DFT results

compound  space group  system  theory  remark  result
YRuIr  Imma  +3% biaxial strain in the (001) plane  GGA-PBEsol  -  mean density of states in a window of roughly ±0.2 eV centred on EF 1.036 states/eV per atom; E(ε) − E(0) 21.12 meV atom⁻¹; average in-plane stress (σxx + σyy)/2 (tensile > 0) 6.286 GPa
PdNiO2  R-3m  +0.5% biaxial strain in the (0001) plane  HSE  -  mean density of states in a window of roughly ±0.2 eV centred on EF 0.457 states/eV per atom; mean Fermi speed 3.830 10⁵ m/s; E(ε) − E(0) 0.552 meV atom⁻¹; average in-plane stress (σxx + σyy)/2 (tensile > 0) 1.634 GPa
HfLuZr2  No. 65  on the lattice of ScHfZr2  r²SCAN  -  mean density of states in a window of roughly ±0.2 eV centred on EF 1.351 states/eV per atom; mean Fermi speed 3.790 10⁵ m/s; direction-averaged Drude plasma frequency 5.198 eV; mean ρ0 × λ over crystal directions 7.986 10⁻¹⁶ Ω m²
MgN2Ta  No. 166  -  AM05  -  mean density of states in a window of roughly ±0.2 eV centred on EF 0.256 states/eV per atom; mean Fermi speed 6.821 10⁵ m/s
ordered K1.5Na0.5N2Br  No. 8  -  HSEsol  -  mean density of states in a window of roughly ±0.2 eV centred on EF 0.299 states/eV per atom
MgSn  P-6m2  -  r²SCAN  -  mean density of states in a window of roughly ±0.2 eV centred on EF 0.442 states/eV per atom; direction-averaged Drude plasma frequency 9.413 eV; in-plane Drude plasma frequency 9.996 eV; Drude plasma frequency for light polarized along c 8.124 eV; mean ρ0 × λ over crystal directions 7.862 10⁻¹⁶ Ω m²; ρλ perpendicular to the c-axis 7.231 10⁻¹⁶ Ω m²
SSe3SnTa  No. 156  -  optB88-vdW  -  mean density of states in a window of roughly ±0.2 eV centred on EF 0.607 states/eV per atom
black P  Cmce  +4.5% shear strain between [100] and [001]  LDA  -  mean density of states in a window of roughly ±0.2 eV centred on EF 0.059 states/eV per atom; E(ε) − E(0) 9.071 meV atom⁻¹; shearing stress 3.607 GPa
Pt2Te  No. 194  +1.5% uniaxial strain along [1-100]  vdW-DF-cx  -  mean density of states in a window of roughly ±0.2 eV centred on EF 0.496 states/eV per atom
InGa3N3Sb  Pm  -  r²SCAN  doubtful  mean density of states in a window of roughly ±0.2 eV centred on EF 0.151 states/eV per atom
AsGa4N3  No. 156  -1.5% biaxial strain in the (10-10) plane  HSE  -  mean density of states in a window of roughly ±0.2 eV centred on EF 0.044 states/eV per atom
ordered InAs0.25Sb0.75  No. 156  -  GGA-PBEsol  -  mean density of states in a window of roughly ±0.2 eV centred on EF 0.044 states/eV per atom
Pt3SiGe4  R3m  -  r2SCAN+SOC  -  mean density of states in a window of roughly ±0.2 eV centred on EF 0.376 states/eV per atom
PRu  No. 63  -  HSE  -  mean density of states in a window of roughly ±0.2 eV centred on EF 0.341 states/eV per atom; mean Fermi speed 6.874 10⁵ m/s
NbSbTi2  No. 40  -  r²SCAN  -  mean density of states in a window of roughly ±0.2 eV centred on EF 1.322 states/eV per atom
In2NZr6  No. 225  on the lattice of Ti6In2N  LDA  -  mean density of states in a window of roughly ±0.2 eV centred on EF 0.837 states/eV per atom
NbSi2  Cmcm  -  LDA  -  mean density of states in a window of roughly ±0.2 eV centred on EF 0.418 states/eV per atom
Nb5Zn  No. 189  on the lattice of Zr5Zn  r2SCAN+SOC  -  mean density of states in a window of roughly ±0.2 eV centred on EF 1.334 states/eV per atom
Mo2N4TaW  No. 164  -  HSE  -  mean density of states in a window of roughly ±0.2 eV centred on EF 0.274 states/eV per atom
ordered Cs0.5Rb1.5KAs  No. 156  -2% uniaxial strain along [0001]  rev-vdW-DF2  -  mean density of states in a window of roughly ±0.2 eV centred on EF 0.678 states/eV per atom
Sr2PdCu  R3m  -2% biaxial strain in the (11-20) plane  GGA-PBEsol  -  mean density of states in a window of roughly ±0.2 eV centred on EF 0.641 states/eV per atom; mean Fermi speed 4.582 10⁵ m/s; E(ε) − E(0) 3.653 meV atom⁻¹; average in-plane stress (σxx + σyy)/2 (tensile > 0) -0.945 GPa
PbSi3  No. 156  -  WC  -  mean density of states in a window of roughly ±0.2 eV centred on EF 0.168 states/eV per atom; mean Fermi speed 3.842 10⁵ m/s
Nb5Ru  No. 123  -  r2SCAN+SOC  -  mean density of states in a window of roughly ±0.2 eV centred on EF 0.768 states/eV per atom
IrTa  No. 123  +0.5% uniaxial strain along [100]  r²SCAN  -  mean density of states in a window of roughly ±0.2 eV centred on EF 0.706 states/eV per atom; mean Fermi speed 6.544 10⁵ m/s; E(ε) − E(0) 0.462 meV atom⁻¹; uniaxial stress σ (positive in tension) 1.902 GPa
B19 PtTi  No. 51  +4.5% uniaxial strain along [001]  r²SCAN  -  mean density of states in a window of roughly ±0.2 eV centred on EF 0.860 states/eV per atom; mean Fermi speed 3.656 10⁵ m/s; E(ε) − E(0) 22.67 meV atom⁻¹; uniaxial stress σ (positive in tension) 9.791 GPa
PbPdTi6  No. 200  -  GGA-PBEsol  doubtful: the average over energy may be far from the value at the Fermi level itself, and can even change the other way  mean density of states in a window of roughly ±0.2 eV centred on EF 1.054 states/eV per atom
HfNi2Si2  No. 139  -1% uniaxial strain along [001]  GGA-PBEsol  -  mean density of states in a window of roughly ±0.2 eV centred on EF 0.509 states/eV per atom; direction-averaged Drude plasma frequency 5.438 eV; in-plane Drude plasma frequency 4.794 eV; Drude plasma frequency for light polarized along c 6.539 eV; mean ρ0 × λ over crystal directions 9.589 10⁻¹⁶ Ω m²; ρλ perpendicular to the c-axis 11.48 10⁻¹⁶ Ω m²
In6Ir  No. 123  +1.5% biaxial strain in the (110) plane  OFR2  doubtful  mean density of states in a window of roughly ±0.2 eV centred on EF 0.480 states/eV per atom
Cu3Si  No. 221  on the lattice of Ni3Si  r2SCAN+rVV10  -  mean density of states in a window of roughly ±0.2 eV centred on EF 0.231 states/eV per atom; mean Fermi speed 10.80 10⁵ m/s; direction-averaged Drude plasma frequency 8.540 eV; mean ρ0 × λ over crystal directions 7.631 10⁻¹⁶ Ω m²
InLu2Zr  No. 123  -  r²SCAN  -  mean density of states in a window of roughly ±0.2 eV centred on EF 0.819 states/eV per atom; mean Fermi speed 3.806 10⁵ m/s
CSi3  No. 115  +0.8% biaxial strain in the (001) plane  HSE  -  mean density of states in a window of roughly ±0.2 eV centred on EF 0.053 states/eV per atom
PtRh2Ti3  No. 123  on the lattice of Sc3Rh2Pt  SCAN  -  mean density of states in a window of roughly ±0.2 eV centred on EF 1.498 states/eV per atom